Computed values

Task: estimate the r²SCAN result for the (0 0 1) face of YNiGeSi in Cmcm, #63 (4.0 Å thick layer).
Answer: average DOS within approximately ±0.2 eV of the Fermi level 0.827 states/eV per atom

Task: estimate the DD-RSH-CAM result for Tl3TiOF5 in P1.
Answer: calculated widest DOS gap near the Fermi level E_F 6.149 eV and calculated occupied-unoccupied gap 6.149 eV